Calculated properties

silver gallium selenide AgGa₂Se₄ (P-42m), neutral Se vacancy (V_Se), periodic cell with 28 atoms | r2SCAN meta-GGA | electronic density of states near the Fermi level (within about 0.4 eV): 0.347 states/eV per atom
CaV2O4 (Cmcm), Ni substituting for V, 1 in 12 | r2SCAN meta-GGA (remark: doubtful) | substitution energy E_sub: 2.34 eV
intermetallic WRhPtNi (I-4m2), neutral Ni vacancy (V_Ni), 32-atom host supercell, chemical potentials taken from the elemental phases | HSE06 hybrid DFT (remark: doubtful: it includes the strain energy of another functional's geometry) | formation energy E_f: 1.51 eV
Cd₃SSeTe (P6₃mc) | r2SCAN meta-GGA | calculated smallest direct gap: 0.510 eV
Pd2Te3 (R-3), (11-20) surface, 10.6 Å film | r2SCAN meta-GGA | electronic density of states near the Fermi level (within about 0.2 eV): 0.464 states/eV per atom
Np (P4/nmm), (100) surface, 9.1 Å film | PET-OMat-S (machine-learned potential) | γ_surf: 1.49 J m⁻²
Zn₃CdS₂Se₂ (Pm), Mg on the Zn site (Mg_Zn) (site 2 of 3), 1 of 12 replaced | evGW0@r2SCAN | calculated maximum gap around the Fermi energy: 2.655 eV | calculated highest occupied to lowest unoccupied eigenvalue gap: 2.655 eV
rubidium tungsten chloride RbWCl₆ (R-3m) | r2SCAN meta-GGA | mean atomic volume: 28.1 Å3/atom
intermetallic Pt₄Cu (I4/m), (100) facet, thickness t = 9.1 Å | r2SCAN meta-GGA | γ_surf: 2.38 J m⁻²
TiMo3S5Se3 (P3m1), P substituting for Se (site 3 of 3), 1 in 9 | rev-vdW-DF2 | substitution energy E_sub: 1.21 eV
intermetallic CrPd₂Au (P4/mmm), neutral Au antisite on the Pd site (Au_Pd), periodic cell with 32 atoms | BEEF-vdW | electronic density of states near the Fermi level (within about 0.4 eV): 0.896 states/eV per atom | spin polarisation near the Fermi level: 67.81 % | net magnetic moment of the simulation cell (spin only): 28.83 Bohr magnetons | largest local spin magnetic moment μ_spin: 3.416 Bohr magnetons
intermetallic Zr₂ZnIn (Pmmm), (110) facet, thickness t = 9.9 Å | r2SCAN meta-GGA | electronic density of states near the Fermi level (within about 0.2 eV): 0.983 states/eV per atom